Calculated properties

Calculations on AsIn<sub>2</sub>N (P3m1, No. 156) ((10-10) plane strained biaxially by -3%) with PET-MAD-S 1.6 (machine-learned potential) yield a strain energy E<sub>s</sub> of 18.32 meV atom⁻¹ and a mean biaxial stress (tension positive) of -4.598 GPa.

With rigid-ion Morse (force field), we obtain for cubic BaO<sub>3</sub>Zr (strained +1.5% in shear between [110] and [001]) a strain energy E<sub>s</sub> of 0.859 meV atom⁻¹ and a shear component of the stress tensor of 1.242 GPa.

Calculations on MgZn3S2Se2 (R3m) (-0.5% uniaxial strain along [0001]) with MACE-MPA-0 (machine-learned potential) yield a strain energy E<sub>s</sub> of 0.167 meV atom⁻¹ and a uniaxial tensile stress (negative in compression) of -0.469 GPa.

With PBEsol, we obtain for PtSiTi (F-43m, No. 216) ((110) plane strained biaxially by +1%) a strain energy E<sub>s</sub> of 2.915 meV atom⁻¹ and a mean biaxial stress (tension positive) of 2.986 GPa.

With SevenNet-0 (machine-learned potential), we obtain for GaNiO<sub>3</sub> (P6<sub>3</sub>/mmc, No. 194) ((11-20) plane strained biaxially by -1%) a strain energy E<sub>s</sub> of 0.782 meV atom⁻¹ and a mean biaxial stress (tension positive) of -1.153 GPa.

With MACE-MPA-0 (machine-learned potential), we obtain for In<sub>2</sub>N<sub>5</sub>Sc<sub>2</sub>Y (Cm, No. 8) ((001) plane strained biaxially by +4.5%, remaining dimensions unchanged) a strain energy E<sub>s</sub> of 56.59 meV atom⁻¹ and a mean biaxial stress (tension positive) of 13.86 GPa.

With r2SCAN+rVV10, we obtain for O<sub>4</sub>Sn<sub>3</sub> (P2<sub>1</sub>/c, No. 14) (+1% strain applied along the [001] axis) a strain energy E<sub>s</sub> of 0.415 meV atom⁻¹ and a uniaxial tensile stress (negative in compression) of 0.881 GPa.

Calculations on N<sub>2</sub>OSi<sub>2</sub> (Cmc2<sub>1</sub>, No. 36) ((010) plane strained biaxially by -3%) with PET-OMAD-S (machine-learned potential) yield a strain energy E<sub>s</sub> of 20.45 meV atom⁻¹ and a mean biaxial stress (tension positive) of -9.049 GPa.

Calculations on HfGe2 (Cmcm) (-4.5% biaxial strain in the (010) plane, other dimensions held) with MACE-MPA-0 (machine-learned potential) yield a strain energy E<sub>s</sub> of 87.83 meV atom⁻¹ and a mean biaxial stress (tension positive) of -20.50 GPa.

With PBEsol, we obtain for ottemannite (Sn2S3) (Pnma) (+0.5% uniaxial strain along [010]) a strain energy E<sub>s</sub> of 0.127 meV atom⁻¹ and a uniaxial tensile stress (negative in compression) of 0.355 GPa.

With PET-MAD-S 1.6 (machine-learned potential), we obtain for zinc-blende MgSe (strained +2.4% in shear between [001] and [110]) a strain energy E<sub>s</sub> of 1.322 meV atom⁻¹ and a shear component of the stress tensor of 0.641 GPa.

With PBEsol, we obtain for HfLaNbO<sub>6</sub> (P-31c, No. 163) ((0001) plane strained biaxially by +0.5%) a strain energy E<sub>s</sub> of 0.633 meV atom⁻¹ and a mean biaxial stress (tension positive) of 1.429 GPa.

With PBEsol, we obtain for C<sub>3</sub>Si<sub>2</sub>Ti (I-4m2, No. 119) (+1.5% strain along the [001] axis, no transverse cell relaxation) a strain energy E<sub>s</sub> of 2.395 meV atom⁻¹ and a uniaxial tensile stress (negative in compression) of 4.869 GPa.

With MS1, we obtain for 2H-GeSi ((0001) plane strained biaxially by +1.2%) a strain energy E<sub>s</sub> of 4.075 meV atom⁻¹ and a mean biaxial stress (tension positive) of 2.630 GPa.

With PBEsol, we obtain for Be<sub>3</sub>SeTe<sub>3</sub>Zn (Pm, No. 6) ((100) plane strained biaxially by -1%) a strain energy E<sub>s</sub> of 1.937 meV atom⁻¹ and a mean biaxial stress (tension positive) of -1.424 GPa.

Calculations on PbSn4SeTe4 (I4mm) (+2% biaxial strain in the (100) plane) with LDA yield a strain energy E<sub>s</sub> of 5.369 meV atom⁻¹ and a mean biaxial stress (tension positive) of 1.355 GPa.

Calculations on GaAl2PAs2 (I-4m2) (+3.6% biaxial strain in the (001) plane) with r²SCAN yield a strain energy E<sub>s</sub> of 21.09 meV atom⁻¹ and a mean biaxial stress (tension positive) of 4.134 GPa.

With CHGNet 0.3.0 (machine-learned potential), we obtain for IrN2 (P21/c) (-1.2% biaxial strain in the (010) plane) (remark: doubtful) a strain energy E<sub>s</sub> of 3.415 meV atom⁻¹ and a mean biaxial stress (tension positive) of -5.443 GPa.

With Stillinger-Weber (force field), we obtain for Hg<sub>5</sub>Se<sub>4</sub>Te (R3m, No. 160) (-1.2% strain applied along the [0001] axis) a strain energy E<sub>s</sub> of 0.727 meV atom⁻¹ and a uniaxial tensile stress (negative in compression) of -0.660 GPa.

Calculations on CdCuGaS<sub>3</sub> (Cm, No. 8) ((001) plane strained biaxially by +1.5%) with PBEsol yield a strain energy E<sub>s</sub> of 2.686 meV atom⁻¹ and a mean biaxial stress (tension positive) of 1.408 GPa.

Calculations on BiLaNi (F-43m, No. 216) (strained +2.4% in shear between [001] and [110]) with PBEsol yield a strain energy E<sub>s</sub> of 1.237 meV atom⁻¹ and a shear component of the stress tensor of 0.679 GPa.

Calculations on SnGe4C (I-4m2) (+1.5% biaxial strain in the (001) plane) with PET-OMAD-S (machine-learned potential) yield a strain energy E<sub>s</sub> of 3.160 meV atom⁻¹ and a mean biaxial stress (tension positive) of 1.660 GPa.

With r²SCAN, we obtain for LiRhS<sub>2</sub> (P-3m1, No. 164) (strained +4.5% in shear between [0001] and [1-100]) a strain energy E<sub>s</sub> of 3.149 meV atom⁻¹ and a shear component of the stress tensor of 1.410 GPa.

Calculations on alpha-NaFeO2-type HfN<sub>2</sub>Sr (R-3m, No. 166) ((0001) plane strained biaxially by +2%, remaining dimensions unchanged) with r²SCAN yield a strain energy E<sub>s</sub> of 14.12 meV atom⁻¹ and a mean biaxial stress (tension positive) of 7.915 GPa.

With PET-MAD-S 1.6 (machine-learned potential), we obtain for Ga<sub>5</sub>P<sub>4</sub>Sb (Imm2, No. 44) ((100) plane strained biaxially by +0.5%) a strain energy E<sub>s</sub> of 0.540 meV atom⁻¹ and a mean biaxial stress (tension positive) of 0.779 GPa.

Calculations on Ge<sub>5</sub>SiSn<sub>2</sub> (P3m1, No. 156) (+3% strain along the [0001] axis, no transverse cell relaxation) with GFN1-xTB (tight binding) yield a strain energy E<sub>s</sub> of 8.485 meV atom⁻¹ and a uniaxial tensile stress (negative in compression) of 3.329 GPa.

With PET-OMat-S (machine-learned potential), we obtain for AuLa<sub>3</sub>S<sub>6</sub> (P-1, No. 2) ((001) plane strained biaxially by -3.6%, remaining dimensions unchanged) a strain energy E<sub>s</sub> of 33.55 meV atom⁻¹ and a mean biaxial stress (tension positive) of -6.188 GPa.

Calculations on ε-CoSi (+2.4% strain applied along the [110] axis) with GFN1-xTB (tight binding) yield a strain energy E<sub>s</sub> of 3.777 meV atom⁻¹ and a uniaxial tensile stress (negative in compression) of 4.279 GPa.

With GFN1-xTB (tight binding), we obtain for AlAsIn<sub>2</sub>P<sub>2</sub> (I-4m2, No. 119) ((001) plane strained biaxially by -1.6%) a strain energy E<sub>s</sub> of 2.872 meV atom⁻¹ and a mean biaxial stress (tension positive) of -1.178 GPa.

With HSE06, we obtain for Rh4Sn3Pb5 (P-43m) (+2.4% uniaxial strain along [110]) a strain energy E<sub>s</sub> of 2.828 meV atom⁻¹ and a uniaxial tensile stress (negative in compression) of 1.834 GPa.

Calculations on rhombohedral As<sub>2</sub>Te<sub>3</sub> ((0001) plane strained biaxially by -0.8%) with BEEF-vdW yield a strain energy E<sub>s</sub> of 0.924 meV atom⁻¹ and a mean biaxial stress (tension positive) of -0.622 GPa.

Calculations on CaS<sub>3</sub> (Aea2, No. 41) ((001) plane strained biaxially by -2.25%) with PET-OMAD-S (machine-learned potential) yield a strain energy E<sub>s</sub> of 4.797 meV atom⁻¹ and a mean biaxial stress (tension positive) of -1.598 GPa.